Calculated properties

Q: What does DFT (PBEsol) give for Fe4PbSi3 (R3)?
A: The volume per atom is 13 Å³/atom.

Q: What does r2SCAN meta-GGA give for InGaO3 (Pnma)?
A: The crystal density is 7.297 g/cc, the mean distance to the closest neighbouring atom is 2.018 Å, the unit cell dimension a is 5.361 Å, the lattice constant b is 7.661 Å, the lattice constant c is 5.154 Å and the average distance from the In site to its 6 nearest neighbors is 2.240 Å.

Q: What does DFT (PBE) give for PdCrO2 (C2/m) (-3% uniaxial strain along [010])?
A: The volume per atom is 11 Å³/atom.

Task: estimate the DFT (PBEsol) result for LiGaTe2 (R-3m).
Answer: density of states N(E) averaged over approximately EF ± 0.2 eV 0.374 states/eV per atom and average Fermi velocity 4.703 10⁵ m/s

Task: estimate the GFN1-xTB (tight binding) result for ordered Ge0.25Si0.75 (P2/m) (-0.8% biaxial strain in the (100) plane).
Answer: strain energy Es 1.557 meV/atom and average of the two in-plane principal stresses (tension taken as positive) -1.386 GPa

Task: estimate the DFT (PBEsol) result for Cs4HfPbCl12 (R-3m) (remark: doubtful).
Answer: directionally averaged hole effective mass (harmonic mean) 1.730 m_e

Q: What does r2SCAN meta-GGA give for Pb3ZrHf2O9 (P4/mmm)?
A: The calculated minimum direct band gap is 2.909 eV.

Task: estimate the DFT (PBE) result for MgFeO2 (R-3m) (+2% uniaxial strain along [1-100]).
Answer: unit cell dimension a 3.030 Å, lattice constant c 15.10 Å, crystal density 4.714 g/cc, mean distance to the closest neighbouring atom 2.118 Å, shortest Mg–neighbor distance in the first coordination shell 2.097 Å and largest Mg–ligand distance in the first coordination shell 2.127 Å